DFT results

transition-state theory on r2SCAN+rVV10 gives the reaction Si-O + HCl → Si-Cl + H-O of one molecule with one Si-O bond in amorphous SiO_x network with stoichiometry x = 1.5 (represented by Si₄₄O₆₆) (single site selected for low ETS, d(Si–O) = 1.66 Å, θ(Si–O–Si) = 145°, attacked Si bonded to 2 O + 2 Si, leaving O to 2 Si) (remark: not checked against measurements; the glass is a bond-switching model; rough, as the saddle's unstable mode wasn't resolved; no tunnelling or back reaction) a common logarithm of the preexponential factor A in s⁻¹ (T = 900 °C, zero-point contribution included) of 12.0.
transition-state theory on r2SCAN+rVV10 predicts that the reaction Si-O + HCl → Si-Cl + H-O of one molecule with one Si-O bond in ordinary-density a-SiO₂ constructed with a bond-switching algorithm (representative scissile bond of 1.62 Å, attacked Si center 4-fold coordinated by O, departing O 2-fold by Si with a bond angle of 127°) (remark: not checked against measurements; the glass is a bond-switching model; the highest of 2 saddles; rough, as the saddle's unstable mode wasn't resolved; no tunnelling or back reaction) has a common logarithm of the preexponential factor A in s⁻¹ (T = 25 °C, zero-point contribution included) of 10.6, a log10 of the first-order rate constant in s⁻¹ at 400 °C for a molecule adjacent to the bond of -5.6, a log₁₀ k_eff (effective rate per bond in s⁻¹, equilibrium with 1 bar gas, 400 °C) of -10.2, a common logarithm of the preexponential factor A in s⁻¹ (T = 400 °C, zero-point contribution included) of 11.2, a log10 of the first-order rate constant in s⁻¹ at 900 °C for a molecule adjacent to the bond of 1.8 and a log₁₀ k_eff (effective rate per bond in s⁻¹, equilibrium with 1 bar gas, 900 °C) of -3.6.